Simulation summary

At the DFT (r2SCAN) level, trigonal CaBeAsH (No. 156) shows a calculated direct band gap of 2.551 eV.
At the hybrid DFT (HSE06) level, orthorhombic GaAl<sub>4</sub>NAs<sub>4</sub> (No. 44) shows a calculated direct band gap of 0.665 eV.
According to HSEsol, rhombohedral ordered RhPSe<sub>0.75</sub>S<sub>0.25</sub> (No. 146) has a calculated direct band gap of 2.203 eV.
According to hybrid DFT (HSE06), NaSbV4O12 (P-1) (+1% biaxial strain in the (001) plane) has a calculated direct band gap of 2.492 eV.
According to r2SCAN+D3(BJ), monoclinic ZrSn<sub>2</sub>PtSe<sub>8</sub> (No. 10) (at 2 GPa) has a calculated direct band gap of 0.607 eV.
At the PBE0 level, orthorhombic F (fluorine) (No. 69) (at 4 GPa) shows a calculated direct band gap of 6.207 eV.
At the DFT-PBEsol level, triclinic Rb<sub>2</sub>Hg<sub>3</sub>Pb<sub>2</sub>S<sub>8</sub> (No. 2) shows a calculated direct band gap of 0.970 eV.
According to hybrid DFT (HSE06), trigonal SrRu<sub>2</sub>S<sub>6</sub> (No. 162) has a calculated direct band gap of 1.343 eV and a median optical transition energy of 3.609 eV.